Simulation summary

crystal & space group & case & functional & result \\
\hline
barium hydroxide iodide (Ba(OH)I) & P6$_3$mc & (11$\bar{2}$0) surface plane & r2SCAN+rVV10 & surface energy 0.37 J/m2 \\
CaV$_3$O$_5$ & Cmcm & - & r²SCAN & magnetic moment 0.00 μB/atom \\